Relaxed structures from a DFT study of interstitial O near the interface of Al2SiO5 on GaN(0001)

They can include metastable forms and reference structures, such as a clean host or a free molecule. Learned potentials proposed many of the starting structures, and made any amorphous part.

A periodic cell (Al30Ga75H4N75O77Si15, charge +1, net moment 1 μB), relaxed in r2SCAN:
276
Lattice="11.4785 0 0 -0.4415 11.47 0 0.5053 -0.5656 23.5528" pbc="T T T"
N 3.564 0.922 0.033
N 0.439 1.663 0.066
N 2.654 3.963 0.085
N 8.032 5.555 0.098
N 10.263 7.852 0.106
N 7.204 8.588 0.05
N 0.977 10.136 0.057
N 9.352 10.866 0.087
Ga 8.433 0.724 0.511
Ga 5.36 1.495 0.505
Ga 10.652 3.012 0.643
Ga 7.531 3.732 0.56
Ga 4.465 4.517 0.594
Ga 9.837 5.997 0.636
Ga 6.646 6.814 0.63
Ga 3.634 7.545 0.589
Ga 5.811 9.823 0.556
Ga 2.804 10.557 0.612
Ga 2.22 2.187 0.697
Ga 1.378 5.265 0.685
Ga 0.564 8.34 0.717
Ga 8.892 9.084 0.748
Ga -0.364 11.383 0.737
N 8.453 0.684 2.485
N 5.378 1.443 2.479
N 7.575 3.737 2.519
N 5.822 9.875 2.52
N 2.273 2.188 2.617
N 10.669 2.981 2.587
N 4.485 4.497 2.557
N 1.404 5.287 2.613
N 9.805 6.036 2.582
N 6.693 6.804 2.583
N 3.603 7.562 2.557
N 0.544 8.334 2.625
N 2.741 10.614 2.562
N -0.365 11.375 2.645
N 8.921 9.097 2.654
Ga 6.696 0.181 3.171
Ga 3.629 0.923 3.204
Ga 8.89 2.465 3.178
Ga 5.812 3.225 3.169
Ga 2.733 3.988 3.215
Ga 11.116 4.761 3.236
Ga 8.02 5.522 3.188
Ga 4.927 6.281 3.195
Ga 7.128 8.588 3.213
Ga 4.065 9.342 3.198
Ga 9.33 10.895 3.239
Ga 0.507 1.702 3.255
Ga 1.869 7.058 3.256
Ga 10.249 7.813 3.251
Ga 0.989 10.121 3.259
N 6.71 0.176 5.13
N 8.913 2.459 5.13
N 5.823 3.227 5.122
N 8.036 5.522 5.141
N 4.935 6.286 5.144
N 3.622 0.927 5.157
N 0.527 1.692 5.196
N 2.733 3.983 5.163
N 11.13 4.755 5.171
N 1.86 7.059 5.192
N 10.257 7.826 5.189
N 7.143 8.59 5.161
N 4.062 9.349 5.151
N 0.981 10.121 5.197
N 9.355 10.886 5.177
Ga 11.563 -0.091 5.837
Ga 8.473 0.687 5.796
Ga 5.385 1.451 5.777
Ga 2.301 2.202 5.815
Ga 10.675 2.971 5.793
Ga 7.588 3.733 5.766
Ga 4.502 4.504 5.779
Ga 1.421 5.266 5.802
Ga 9.804 6.033 5.785
Ga 6.699 6.796 5.774
Ga 3.636 7.567 5.808
Ga 0.546 8.34 5.836
Ga 8.912 9.096 5.802
Ga 5.82 9.863 5.799
Ga 2.75 10.617 5.83
N 8.496 0.682 7.743
N 5.384 1.458 7.722
N 10.694 2.97 7.739
N 7.601 3.729 7.716
N 4.502 4.506 7.727
N 1.432 5.271 7.745
N 9.827 6.035 7.723
N 6.704 6.793 7.72
N 3.644 7.565 7.749
N 11.564 -0.1 7.798
N 2.303 2.196 7.778
N 0.567 8.356 7.784
N 8.927 9.088 7.752
N 5.821 9.863 7.75
N 2.75 10.612 7.79
Ga 6.717 0.191 8.341
Ga 8.048 5.529 8.309
Ga 3.645 0.921 8.406
Ga 0.522 1.692 8.394
Ga 8.933 2.469 8.373
Ga 5.825 3.243 8.357
Ga 2.749 3.998 8.384
Ga 11.146 4.753 8.354
Ga 4.944 6.279 8.394
Ga 1.889 7.054 8.387
Ga 10.274 7.82 8.364
Ga 7.152 8.575 8.364
Ga 4.066 9.326 8.442
Ga 9.347 10.86 8.426
Ga 0.992 10.137 8.47
N 8.076 5.542 10.234
N 6.722 0.217 10.262
N 8.953 2.483 10.333
N 5.826 3.26 10.303
N 11.165 4.745 10.301
N 4.945 6.259 10.347
N 1.906 7.048 10.319
N 10.319 7.806 10.301
N 7.147 8.562 10.303
N 3.657 0.918 10.371
N 0.513 1.687 10.358
N 2.743 3.998 10.35
N 4.069 9.299 10.406
N 9.318 10.842 10.407
N 0.993 10.172 10.48
Ga 9.835 6.034 10.846
Ga 5.426 1.461 10.927
Ga 2.3 2.198 10.873
Ga 7.606 3.789 10.856
Ga 1.431 5.292 10.932
Ga 6.722 6.772 10.885
Ga 0.595 8.323 10.931
Ga 5.853 9.879 10.896
Ga 11.499 -0.073 11.036
Ga 8.451 0.703 10.951
Ga 10.704 2.996 10.971
Ga 4.507 4.506 11.009
Ga 8.916 9.004 11.006
Ga 3.647 7.509 11.11
Ga 2.82 10.608 11.12
H 9.014 8.59 12.474
O 6.023 10.353 12.604
O 2.285 2.052 12.743
O 7.596 3.824 12.709
O 9.791 5.66 12.691
O 6.835 6.394 12.672
O 1.048 8.24 12.729
O 8.39 1.071 12.818
O 5.513 1.803 12.795
O 1.168 5.462 12.827
O 11.13 0.352 12.893
O 11.125 3.142 12.879
O 4.187 4.161 12.869
O 3.603 7.036 12.893
O 3.304 10.64 12.902
Al 7.169 2.247 13.415
Al 0.649 1.762 13.502
Al 3.923 2.244 13.544
Al 11.138 4.821 13.469
Al 8.196 5.434 13.499
Al 2.164 6.625 13.749
Al 9.552 0.167 13.855
O 8.192 10.075 13.974
Si 6.505 10.076 14.076
Si 0.625 8.841 14.168
Al 6.366 7.067 14.264
Si 4.314 4.775 14.396
O 10.556 8.857 14.437
Si 2.907 10.877 14.427
O 1.406 10.205 14.521
O 8.143 7.053 14.588
O 5.953 8.668 14.617
O 3.551 0.991 14.764
O 5.535 5.659 14.85
Al 8.891 8.626 14.812
O 8.728 4.537 14.919
O 2.891 5.357 15.035
O 1.23 7.532 15.032
O 7.285 2.371 15.09
O 4.267 3.246 15.054
O 6.586 -0.29 15.164
O 0.861 1.706 15.157
O 11.174 5.286 15.233
O 9.766 0.722 15.442
O 3.634 10.339 15.851
Si 9.754 4.835 16.051
Al 0.095 6.805 16.332
O 8.638 9.197 16.398
Al 3.97 2.222 16.52
Si 6.855 2.433 16.582
Al 5.287 11.014 16.648
Al 1.226 1.226 16.722
O 5.534 1.444 16.826
Al 2.554 4.744 16.797
Al 9.528 1.109 17.038
O 10.02 3.545 16.998
O 9.735 6.224 16.955
O 0.849 10.875 16.968
O 1.454 3.362 17.084
O 6.605 3.872 17.209
O 11.279 8.314 17.167
O 1.489 6.112 17.266
O 2.888 1.118 17.354
Al 2.727 10.77 17.388
O 7.91 1.623 17.594
O 3.934 3.811 17.553
O 3.978 6.799 17.594
O 6.733 6.844 17.759
Si 8.183 9.637 17.824
O 6.578 10.082 17.772
Al 11.468 3.294 17.942
Si 0.464 9.56 17.858
O 11.22 1.437 17.984
Al 2.431 7.39 18.096
O 2.099 9.137 18.057
O 9.419 -0.36 18.229
Al 8.443 6.764 18.215
O 4.285 10.824 18.214
Al 5.462 4.058 18.515
Si 5.325 6.947 18.515
O 8.531 8.435 18.845
Al 5.478 10.083 19.243
O 11.298 10.159 19.189
Al 10.777 0.094 19.297
O 8.773 5.381 19.303
Al 7.504 1.746 19.425
O 11.268 4.2 19.423
O 0.874 7.262 19.424
O 5.004 8.325 19.371
O 5.294 5.571 19.476
O 9.113 2.625 19.599
O 6.128 2.807 19.598
Si 9.647 4.18 19.814
O 2.082 6.918 19.895
O 7.115 0.051 19.971
O 10.656 0.887 20.922
O 5.27 10.063 21.111
O 1.779 -0.357 21.318
O 1.369 2.571 21.3
O 2.282 4.739 21.286
O 9.386 7.226 21.344
O 2.767 8.841 21.333
O 7.969 9.784 21.343
O 7.583 1.957 21.36
O 4.552 2.608 21.409
O 10.01 3.91 21.431
O 3.933 6.654 21.426
O 6.302 7.446 21.363
Si 6.176 2.928 21.521
Al 0.414 4.235 21.529
O 6.638 4.469 21.47
Al 5.584 5.843 21.488
Al 4.565 8.417 21.47
O 0.106 8.752 21.507
Si 6.719 10.778 21.502
Al 9.374 2.162 21.551
O 0.459 6.163 21.572
Si 2.32 6.333 21.689
Al 7.894 8.07 21.71
Al 0.811 0.987 21.772
Al 2.999 3.205 21.797
Si 1.463 9.602 21.849
Si 10.853 7.371 21.926
H 4.022 0.361 22.566
H 8.518 5.001 22.632
H 9.866 10.219 22.622
N 7.157 -0.349 23.263
N 9.428 1.931 23.435
N 6.268 2.698 23.422
N 11.667 4.186 23.499
N 5.419 5.712 23.509
N 2.314 6.508 23.473
N 4.586 8.73 23.461

A periodic cell (Al30Ga75H4N75O77Si15, charge +1, net moment 1 μB), relaxed in r2SCAN:
276
Lattice="11.4785 0 0 -0.4415 11.47 0 0.5053 -0.5656 23.5528" pbc="T T T"
N 3.563 0.922 0.033
N 7.204 8.588 0.05
N 0.439 1.664 0.065
N 2.653 3.963 0.085
N 8.032 5.555 0.098
N 10.263 7.853 0.106
N 0.977 10.137 0.057
N 9.351 10.867 0.087
Ga 8.433 0.724 0.511
Ga 5.36 1.496 0.504
Ga 10.652 3.012 0.643
Ga 7.531 3.732 0.56
Ga 4.464 4.517 0.594
Ga 9.837 5.998 0.636
Ga 6.646 6.815 0.63
Ga 3.633 7.545 0.588
Ga 5.811 9.823 0.556
Ga 2.804 10.557 0.612
Ga 2.219 2.187 0.697
Ga 1.377 5.265 0.685
Ga 0.564 8.34 0.716
Ga 8.891 9.084 0.748
Ga -0.364 11.383 0.736
N 8.452 0.685 2.485
N 5.378 1.443 2.479
N 7.574 3.737 2.519
N 5.822 9.876 2.52
N 2.273 2.189 2.616
N 10.668 2.981 2.587
N 4.484 4.498 2.557
N 1.404 5.287 2.612
N 9.805 6.036 2.581
N 6.693 6.804 2.583
N 3.602 7.563 2.557
N 0.544 8.334 2.624
N 2.741 10.614 2.562
N -0.365 11.376 2.644
N 8.921 9.097 2.653
Ga 6.696 0.182 3.171
Ga 3.628 0.924 3.203
Ga 8.89 2.466 3.178
Ga 5.812 3.226 3.168
Ga 2.733 3.988 3.215
Ga 11.115 4.761 3.236
Ga 8.02 5.523 3.188
Ga 4.927 6.281 3.195
Ga 7.128 8.588 3.213
Ga 4.065 9.343 3.198
Ga 9.329 10.896 3.238
Ga 0.507 1.702 3.255
Ga 1.869 7.058 3.256
Ga 10.249 7.814 3.251
Ga 0.988 10.121 3.258
N 6.71 0.176 5.13
N 8.913 2.46 5.13
N 5.822 3.228 5.122
N 8.035 5.522 5.141
N 4.935 6.286 5.143
N 3.622 0.927 5.156
N 0.526 1.693 5.195
N 2.733 3.984 5.163
N 11.13 4.755 5.171
N 1.86 7.059 5.192
N 10.256 7.826 5.188
N 7.143 8.591 5.16
N 4.062 9.35 5.151
N 0.98 10.122 5.196
N 9.354 10.887 5.177
Ga 11.562 -0.091 5.837
Ga 8.472 0.687 5.796
Ga 5.385 1.451 5.777
Ga 2.301 2.203 5.814
Ga 10.675 2.971 5.793
Ga 7.588 3.734 5.766
Ga 4.502 4.504 5.779
Ga 1.421 5.267 5.802
Ga 9.804 6.034 5.785
Ga 6.699 6.797 5.774
Ga 3.635 7.567 5.807
Ga 0.546 8.34 5.835
Ga 8.912 9.096 5.801
Ga 5.819 9.864 5.798
Ga 2.749 10.617 5.829
N 8.496 0.682 7.743
N 5.384 1.458 7.721
N 10.693 2.97 7.738
N 7.6 3.729 7.716
N 4.501 4.507 7.726
N 1.431 5.271 7.744
N 9.826 6.035 7.723
N 6.703 6.794 7.719
N 3.644 7.565 7.748
N 5.82 9.863 7.75
N 11.564 -0.1 7.797
N 2.303 2.197 7.778
N 0.567 8.356 7.784
N 8.926 9.088 7.751
N 2.75 10.613 7.789
Ga 6.716 0.192 8.341
Ga 8.048 5.529 8.309
Ga 3.645 0.921 8.405
Ga 0.522 1.693 8.393
Ga 8.933 2.469 8.373
Ga 5.825 3.243 8.357
Ga 2.749 3.998 8.383
Ga 11.146 4.753 8.353
Ga 4.944 6.279 8.394
Ga 1.889 7.055 8.387
Ga 10.273 7.82 8.364
Ga 7.152 8.575 8.364
Ga 4.066 9.326 8.442
Ga 9.347 10.86 8.425
Ga 0.992 10.137 8.47
N 8.076 5.542 10.234
N 6.722 0.217 10.261
N 8.952 2.484 10.332
N 5.826 3.26 10.302
N 2.742 3.999 10.35
N 11.165 4.745 10.301
N 4.944 6.259 10.347
N 1.905 7.048 10.319
N 10.319 7.807 10.3
N 7.146 8.563 10.302
N 3.657 0.919 10.37
N 0.513 1.687 10.357
N 4.068 9.299 10.406
N 9.318 10.843 10.406
N 0.993 10.172 10.48
Ga 9.834 6.034 10.845
Ga 5.425 1.461 10.926
Ga 2.3 2.198 10.873
Ga 7.605 3.79 10.855
Ga 1.43 5.292 10.931
Ga 6.721 6.772 10.884
Ga 0.594 8.323 10.931
Ga 5.853 9.88 10.896
Ga 11.498 -0.073 11.036
Ga 8.451 0.703 10.95
Ga 10.704 2.996 10.971
Ga 4.507 4.506 11.008
Ga 8.916 9.004 11.005
Ga 3.647 7.51 11.11
Ga 2.82 10.608 11.119
H 9.016 8.592 12.474
O 6.023 10.354 12.604
O 2.284 2.052 12.743
O 7.596 3.825 12.709
O 9.791 5.661 12.69
O 6.835 6.394 12.671
O 1.047 8.24 12.728
O 8.39 1.071 12.818
O 5.513 1.803 12.795
O 1.168 5.463 12.827
O 11.13 0.352 12.892
O 11.125 3.142 12.878
O 4.187 4.161 12.868
O 3.602 7.036 12.893
O 3.303 10.64 12.902
Al 7.169 2.247 13.414
Al 0.649 1.762 13.502
Al 3.922 2.244 13.543
Al 11.137 4.822 13.468
Al 8.196 5.434 13.498
Al 2.164 6.625 13.749
Al 9.552 0.167 13.854
O 8.192 10.075 13.974
Si 6.505 10.075 14.075
Si 0.625 8.841 14.168
Al 6.366 7.067 14.264
Si 4.314 4.775 14.396
O 10.556 8.855 14.438
Si 2.906 10.877 14.427
O 1.405 10.205 14.521
O 8.142 7.053 14.588
O 5.952 8.668 14.617
O 3.551 0.991 14.764
O 5.535 5.659 14.849
Al 8.891 8.626 14.813
O 8.729 4.538 14.918
O 2.89 5.356 15.035
O 1.231 7.532 15.032
O 7.285 2.371 15.09
O 4.267 3.246 15.053
O 6.586 -0.29 15.164
O 0.861 1.706 15.156
O 11.174 5.287 15.233
O 9.766 0.722 15.441
O 3.634 10.339 15.85
Si 9.754 4.836 16.051
Al 0.095 6.806 16.331
O 8.638 9.197 16.398
Al 3.97 2.222 16.52
Si 6.855 2.433 16.582
Al 5.287 11.014 16.648
Al 1.226 1.227 16.722
O 5.534 1.444 16.825
Al 2.553 4.744 16.797
Al 9.528 1.108 17.038
O 10.02 3.546 16.998
O 9.735 6.225 16.954
O 0.849 10.875 16.968
O 1.453 3.362 17.084
O 6.605 3.872 17.209
O 11.279 8.314 17.167
O 1.489 6.111 17.265
O 2.888 1.118 17.354
Al 2.727 10.77 17.387
O 7.91 1.623 17.594
O 3.934 3.811 17.552
O 3.978 6.8 17.593
O 6.733 6.845 17.759
Si 8.183 9.637 17.825
O 6.578 10.082 17.772
Al 11.468 3.294 17.942
Si 0.464 9.561 17.857
O 11.219 1.437 17.984
Al 2.43 7.391 18.095
O 2.099 9.138 18.057
O 9.419 -0.36 18.229
Al 8.443 6.765 18.214
O 4.285 10.825 18.214
Al 5.462 4.058 18.514
Si 5.324 6.947 18.515
O 8.531 8.435 18.846
Al 5.477 10.084 19.243
O 11.297 10.16 19.189
Al 10.777 0.094 19.297
O 8.773 5.382 19.302
Al 7.503 1.747 19.425
O 11.268 4.2 19.423
O 0.874 7.263 19.423
O 5.003 8.325 19.371
O 5.293 5.571 19.476
O 9.112 2.625 19.598
O 6.127 2.807 19.598
Si 9.647 4.18 19.814
O 2.082 6.918 19.895
O 7.114 0.051 19.97
O 10.656 0.887 20.921
O 5.269 10.064 21.111
O 1.779 -0.357 21.318
O 1.368 2.571 21.299
O 2.282 4.74 21.286
O 9.385 7.226 21.344
O 2.766 8.84 21.333
O 7.968 9.784 21.343
O 7.583 1.957 21.359
O 4.551 2.609 21.409
O 10.01 3.911 21.431
O 3.933 6.654 21.426
O 6.302 7.447 21.363
Si 6.176 2.928 21.52
Al 0.413 4.236 21.529
O 6.638 4.469 21.469
Al 5.583 5.843 21.488
Al 4.565 8.417 21.47
O 0.105 8.753 21.506
Si 6.718 10.779 21.502
Al 9.374 2.162 21.55
O 0.459 6.164 21.572
Si 2.319 6.334 21.688
Al 7.894 8.07 21.71
Al 0.811 0.988 21.771
Al 2.998 3.206 21.797
Si 1.463 9.602 21.849
Si 10.852 7.371 21.926
H 4.021 0.361 22.565
H 8.517 5.001 22.632
H 9.866 10.219 22.622
N 7.157 -0.349 23.262
N 9.428 1.932 23.434
N 6.268 2.698 23.421
N 11.667 4.187 23.498
N 5.419 5.713 23.509
N 2.313 6.508 23.472
N 4.585 8.73 23.461

A periodic cell (Al30Ga75H4N75O77Si15, charge +1, net moment 1 μB), relaxed in r2SCAN:
276
Lattice="11.4785 0 0 -0.4415 11.47 0 0.5053 -0.5656 23.5528" pbc="T T T"
N 3.556 0.926 0.024
N 0.457 1.668 0.036
N 0.943 10.116 0.044
N 2.663 3.969 0.115
N 8.025 5.56 0.109
N 10.244 7.847 0.101
N 7.186 8.601 0.056
N 9.333 10.88 0.099
Ga 8.424 0.739 0.513
Ga 5.349 1.508 0.504
Ga 10.67 3.028 0.618
Ga 7.534 3.739 0.567
Ga 4.467 4.519 0.605
Ga 9.827 6 0.642
Ga 6.644 6.82 0.64
Ga 3.618 7.545 0.585
Ga 5.786 9.832 0.551
Ga 2.779 10.558 0.585
Ga 2.222 2.2 0.698
Ga 1.389 5.303 0.661
Ga 0.543 8.331 0.743
Ga -0.376 11.4 0.729
Ga 8.879 9.093 0.754
N 8.441 0.695 2.484
N 5.369 1.452 2.476
N 7.569 3.742 2.524
N 5.804 9.884 2.511
N 2.729 10.616 2.539
N 2.269 2.194 2.617
N 10.67 2.989 2.568
N 4.485 4.504 2.565
N 1.401 5.296 2.605
N 9.797 6.041 2.587
N 6.687 6.811 2.588
N 3.6 7.57 2.555
N 0.526 8.341 2.644
N -0.372 11.387 2.635
N 8.91 9.104 2.656
Ga 6.686 0.19 3.169
Ga 3.62 0.927 3.197
Ga 8.892 2.475 3.173
Ga 5.807 3.231 3.176
Ga 2.726 3.998 3.211
Ga 11.118 4.767 3.228
Ga 8.013 5.527 3.192
Ga 4.921 6.289 3.2
Ga 7.114 8.597 3.211
Ga 4.051 9.348 3.196
Ga 9.321 10.906 3.232
Ga 0.503 1.713 3.251
Ga 1.863 7.062 3.253
Ga 10.234 7.817 3.259
Ga 0.978 10.13 3.254
N 6.703 0.181 5.129
N 8.911 2.467 5.127
N 5.816 3.231 5.128
N 8.025 5.526 5.142
N 4.927 6.292 5.148
N 4.055 9.355 5.147
N 3.616 0.933 5.151
N 0.522 1.703 5.191
N 2.728 3.99 5.163
N 11.127 4.759 5.166
N 1.856 7.065 5.19
N 10.244 7.83 5.193
N 7.131 8.596 5.156
N 0.974 10.132 5.191
N 9.347 10.896 5.168
Ga 11.554 -0.08 5.827
Ga 8.466 0.695 5.794
Ga 5.378 1.455 5.782
Ga 2.296 2.21 5.815
Ga 10.671 2.979 5.795
Ga 7.583 3.736 5.768
Ga 4.495 4.509 5.783
Ga 1.417 5.273 5.803
Ga 9.797 6.031 5.778
Ga 6.691 6.802 5.777
Ga 3.628 7.573 5.81
Ga 0.54 8.346 5.825
Ga 8.899 9.107 5.792
Ga 5.812 9.869 5.799
Ga 2.745 10.625 5.824
N 8.491 0.687 7.744
N 5.379 1.46 7.728
N 10.689 2.977 7.741
N 7.593 3.728 7.719
N 4.495 4.511 7.732
N 1.428 5.279 7.749
N 9.817 6.028 7.712
N 6.695 6.798 7.723
N 8.912 9.101 7.736
N 5.818 9.866 7.75
N 11.555 -0.086 7.782
N 2.3 2.204 7.783
N 3.637 7.57 7.753
N 0.557 8.363 7.771
N 2.753 10.62 7.778
Ga 6.713 0.191 8.345
Ga 8.039 5.528 8.307
Ga 10.252 7.821 8.325
Ga 3.638 0.924 8.411
Ga 0.517 1.699 8.397
Ga 8.93 2.473 8.377
Ga 5.817 3.247 8.362
Ga 2.745 4.007 8.396
Ga 11.144 4.76 8.357
Ga 4.936 6.282 8.403
Ga 1.878 7.065 8.389
Ga 7.149 8.578 8.369
Ga 4.065 9.332 8.44
Ga 0.988 10.153 8.439
Ga 9.346 10.864 8.421
N 8.064 5.534 10.231
N 10.28 7.801 10.242
N 6.723 0.211 10.27
N 8.953 2.482 10.341
N 5.817 3.261 10.31
N 11.168 4.754 10.307
N 1.884 7.074 10.33
N 7.15 8.56 10.31
N 3.652 0.918 10.383
N 0.509 1.694 10.362
N 2.739 4.012 10.369
N 4.932 6.261 10.36
N 4.075 9.304 10.401
N 0.995 10.195 10.421
N 9.326 10.843 10.404
Ga 9.823 6.039 10.829
Ga 8.458 0.696 10.948
Ga 5.425 1.459 10.918
Ga 2.295 2.206 10.88
Ga 7.6 3.783 10.859
Ga 6.716 6.769 10.888
Ga 0.54 8.355 10.851
Ga 5.856 9.874 10.908
Ga 11.508 -0.073 11.038
Ga 10.707 3.005 10.981
Ga 4.504 4.507 11.038
Ga 1.428 5.316 10.951
Ga 8.924 9 11.003
Ga 3.631 7.522 11.11
Ga 2.805 10.595 11.108
H 9.105 8.619 12.479
O 0.552 8.478 12.644
O 6.113 10.296 12.624
O 2.284 2.047 12.748
O 7.587 3.793 12.714
O 9.778 5.652 12.666
O 6.831 6.369 12.671
O 8.396 1.032 12.825
O 5.521 1.756 12.793
O 11.142 0.353 12.908
O 11.142 3.16 12.886
O 4.201 4.14 12.909
O 1.194 5.489 12.854
O 3.565 7.074 12.889
O 3.248 10.476 12.903
Al 7.175 2.211 13.416
Al 0.654 1.775 13.525
Al 3.927 2.169 13.549
Al 11.137 4.853 13.463
Al 8.197 5.398 13.498
Al 9.567 0.154 13.859
Al 2.322 6.432 13.876
O 8.29 10.002 14.029
Si 6.575 10.016 14.101
Si 0.618 8.776 14.174
Al 6.372 7.024 14.271
Si 2.854 10.791 14.419
Si 4.396 4.659 14.467
O 8.135 7.006 14.596
O 5.986 8.628 14.649
O 1.319 10.182 14.558
O 3.519 0.896 14.709
O 8.766 4.508 14.906
O 5.6 5.587 14.869
O 1.448 7.56 14.928
O 10.677 8.362 14.889
Al 8.919 8.529 14.912
O 7.336 2.317 15.091
O 4.373 3.123 15.058
O 2.986 5.25 15.119
O 6.645 -0.343 15.18
O 0.865 1.742 15.187
O 11.161 5.376 15.194
O 9.805 0.673 15.454
O 3.614 10.282 15.85
Si 9.772 4.898 16.039
Al 11.494 7.003 16.18
O 8.656 9.186 16.46
Al 4.032 2.238 16.588
Si 6.905 2.401 16.582
Al 5.299 10.982 16.637
Al 1.253 1.254 16.745
O 5.582 1.406 16.833
O 9.686 6.301 16.91
Al 9.553 1.049 17.048
O 10.056 3.636 17.013
Al 2.558 4.808 17.021
O 0.873 10.871 17.026
O 1.433 6.242 17.091
O 1.495 3.371 17.174
O 6.662 3.843 17.202
O 2.924 1.116 17.342
O 11.355 8.274 17.42
Al 2.738 10.766 17.385
O 4.02 3.793 17.545
O 4.034 6.883 17.488
O 7.957 1.604 17.608
O 6.754 6.882 17.746
O 6.593 10.07 17.805
Al 2.443 7.422 17.934
Si 8.194 9.623 17.885
O 11.215 1.454 17.983
Al 11.471 3.328 17.959
Si 0.5 9.593 17.982
Al 8.459 6.773 18.216
O 2.129 9.151 18.188
O 4.296 10.811 18.2
O 9.438 -0.373 18.277
Al 5.529 4.061 18.511
Si 5.335 6.962 18.479
O 8.536 8.427 18.908
O 2.541 5.202 19.08
Al 5.473 10.087 19.246
Al 10.786 0.155 19.326
O 8.777 5.372 19.277
O 11.346 10.254 19.282
Al 7.537 1.741 19.44
O 5.317 5.584 19.434
O 4.999 8.315 19.398
O 11.283 4.218 19.456
O 2.283 6.427 19.533
O 9.149 2.621 19.612
O 6.171 2.81 19.603
Si 9.656 4.192 19.823
O 7.067 0.058 19.991
O 10.724 0.923 20.948
O 5.217 10.048 21.112
O 1.879 -0.443 21.335
O 1.442 2.596 21.277
O 2.363 8.342 21.335
O 7.921 9.781 21.338
O 7.613 1.96 21.365
O 4.57 2.769 21.392
O 10.012 3.944 21.443
O 0.456 6.329 21.419
O 3.983 6.643 21.435
O 9.32 7.149 21.363
O 6.329 7.415 21.358
Al 4.698 8.329 21.437
Si 6.213 2.958 21.517
Al 0.436 4.313 21.518
O 6.715 4.488 21.457
O 2.226 4.861 21.502
Al 5.602 5.81 21.505
O 11.312 8.882 21.547
Si 6.679 10.782 21.515
Al 9.411 2.184 21.568
Al 0.923 0.983 21.738
Si 2.313 6.545 21.679
Al 7.893 8.073 21.721
Al 3.009 3.317 21.819
Si 10.78 7.394 21.921
Si 1.307 9.506 21.855
H 4.004 0.368 22.558
H 8.511 5.011 22.643
H 9.865 10.226 22.636
N 7.135 -0.341 23.263
N 9.433 1.943 23.444
N 6.275 2.706 23.414
N 4.559 8.729 23.406
N 11.667 4.22 23.485
N 5.423 5.712 23.513
N 2.304 6.548 23.508
